First-principles data

| compound | space group | case | method | remark | result |
|---|---|---|---|---|---|
| α-quartz SiO2 | P3221 | Ga on Si's site next to S on O's site, charge +2, spin 1/2, about C1 symmetry | r2SCAN on HSE06 geometries | - | total gallium spin population 0.00 electrons; total oxygen spin population 0.30 electrons; total sulfur spin population 0.69 electrons; total silicon spin population 0.00 electrons |
| beta-Ga2O3 | C2/m | K on Ga's site, charge +2, spin 2, on the Ga site with 4 O at a mean 1.84 Å, about C1 symmetry | PBEsol on HSE06 geometries | a lower, rearranged state exists; the ground state is unsure | total gallium spin population -0.05 electrons; total potassium spin population 0.08 electrons; total oxygen spin population 3.97 electrons |
| GaP | - | gallium vacancy defect adjacent to a sulfur-on-phosphorus substitution, net charge -1, electron spin 1/2, roughly Cs local symmetry | HSE06 | - | total gallium spin population 0.10 electrons; total phosphorus spin population 0.90 electrons; total sulfur spin population 0.00 electrons |
| monoclinic ZnGaInO4 | P2/m | tungsten-on-indium substitution adjacent to a lithium-on-zinc substitution, Ga and Zn ordered in rows, charge 0, spin 1, on the In site with 6 O at a mean 2.19 Å, about C1 symmetry | DD-PBE0 on HSE06 geometries | sensitive to the k-mesh | total gallium spin population 0.01 electrons; total indium spin population 0.07 electrons; total lithium spin population 0.00 electrons; total oxygen spin population 0.38 electrons; total tungsten spin population 1.53 electrons; total zinc spin population 0.01 electrons |
| GaN | - | platinum-on-gallium substitution, defect charge -1, total spin 1, approximate point group C3v | PBEsol on HSE06 geometries | - | total gallium spin population 0.13 electrons; total nitrogen spin population 0.85 electrons; total platinum spin population 1.02 electrons |